At the DFT (r2SCAN) level, substitutional Ti on the B site in cubic BAs (F$\bar{4}$3m) (neutral defect with 1 unpaired electron, Ti moves off the site, effectively an interstitial with an adjacent vacancy) (remark: rough, as its electronic state depends on the k-points) shows a distance from Ti to B (the nearest B among the neighbors of Ti and of its starting site) of 2.19 Å, a stretching force constant between Ti and B (the nearest B among the neighbors of Ti and of its starting site) of 5.2 eV/Å², a distance from Ti to B (the 2nd to 3rd nearest B among the neighbors of Ti and of its starting site) of 2.22 Å, a stretching force constant between Ti and B (the 2nd to 3rd nearest B among the neighbors of Ti and of its starting site) of 6.2 eV/Å², a distance from Ti to As (the 2 nearest As among the neighbors of Ti and of its starting site) of 2.41 Å and a stretching force constant between Ti and As (the 2 nearest As among the neighbors of Ti and of its starting site) of 9.0 eV/Å².